When ordered W0.75Mo0.25S2 (space group Imm2, No. 44) (biaxially strained by +1% in the (010) plane) is calculated with PET-OMat-S+D3(BJ) (machine-learned potential), the volume per atom is 17.9 Å³ per atom.
We ran GGA-PBEsol on Fe2PtNi (space group Pmmm, No. 47) and found that its magnetization M is 1.61 μ_B/atom.